DFT results

## FeIr3 in Pm-3m, Bi substituting for Fe, 1 in 8
r2SCAN results
average DOS within approximately ±0.4 eV of the Fermi level: 0.893 states/eV per atom
spin polarization near E_F: 23.20 %
net spin magnetic moment per cell: 25.89 μ_B
maximum spin magnetic moment on a single atom: 3.316 μ_B

## Cu5Si in Cm, Ge substituting for Si, 1 in 6
HSE06 results
average DOS within approximately ±0.4 eV of the Fermi level: 0.224 states/eV per atom

## FeCo4PdPt5Cu in #6
HISS results
remark: doubtful: the cell isn't fully relaxed
average DOS within approximately ±0.4 eV of the Fermi level: 0.247 states/eV per atom
spin polarization near E_F: -23.01 %
maximum spin magnetic moment on a single atom: 3.567 μ_B

## La6Pt4CuAuIn6 in #189
v2-sregTM results
average DOS within approximately ±0.4 eV of the Fermi level: 0.596 states/eV per atom